First-principles data

We ran r²SCAN on Ge1 Mg1 V1 in P4/nmm, #129 and found that its density of states within about 0.2 eV of the Fermi level is 0.518 states/eV per atom.
We ran vdW-DF3-opt1 on Si substituting for Cu in B2 PdCu in Pm-3m (25% Si) and found that its density of states within about 0.4 eV of the Fermi level is 0.384 states/eV per atom.
When In14 Ni3 Pd3 in R3m, #160 is calculated with r2SCAN+rVV10, the density of states within about 0.4 eV of the Fermi level is 0.249 states/eV per atom.
We ran r²SCAN on substitutional Y on the Sn site in A15 Mo3Sn (1 in 8) and found that its substitution energy is 2.09 eV.